Within GGA-PBEsol, pyrite-type SiO2 (Pa-3) (at 1.5 GPa) is found to have a total (electronic + ionic) dielectric constant of 14.8. As measured, SiO2 (amorphous) at ambient pressure has a static permittivity of 3.9 (298 K).
Within GGA-PBEsol, silver mercuric iodide (Ag<sub>2</sub>HgI<sub>4</sub>) (P-42m, no. 111) (remark: doubtful) is found to have a total (electronic + ionic) dielectric constant of 9.0.
CaGa<sub>2</sub>N<sub>4</sub>Si (I-42m, no. 121) was studied in GGA-PBEsol, where its total (electronic + ionic) dielectric constant equals 11.8.
Ag<sub>2</sub>Rb<sub>2</sub>S<sub>4</sub>Th (C2/m, no. 12) (on the lattice of K2Ag2ThS4) was studied in r²SCAN, where its total (electronic + ionic) dielectric constant equals 10.3.
Within r²SCAN, CdSnTeO6 (P312) is found to have a total (electronic + ionic) dielectric constant of 10.3.
Within GGA-PBEsol, Be<sub>2</sub>SeTe (P-4m2, no. 115) is found to have a total (electronic + ionic) dielectric constant of 8.4.
Within GGA-PBEsol, K<sub>2</sub>O<sub>5</sub>P<sub>2</sub>S (Imm2, no. 44) is found to have a total (electronic + ionic) dielectric constant of 4.8.
CsCl-type FH<sub>4</sub>N was studied in r²SCAN, where its total (electronic + ionic) dielectric constant equals 7.7.
Within GGA-PBEsol, Be<sub>2</sub>Li<sub>3</sub>NaS<sub>4</sub> (Cm, no. 8) is found to have a total (electronic + ionic) dielectric constant of 17.4.
FrGaO<sub>2</sub> (I-42d, no. 122) (-3.6% biaxial strain in the (001) plane, other dimensions held) was studied in GGA-PBEsol, where its total (electronic + ionic) dielectric constant equals 12.9.
Cd<sub>3</sub>MgSe<sub>4</sub> (P-43m, no. 215) was studied in GGA-PBEsol (remark: doubtful), where its total (electronic + ionic) dielectric constant equals 9.9.
Within r²SCAN, F<sub>6</sub>InSb (C2/m, no. 12) (+2.25% shear strain between [100] and [010]) is found to have a total (electronic + ionic) dielectric constant of 9.7.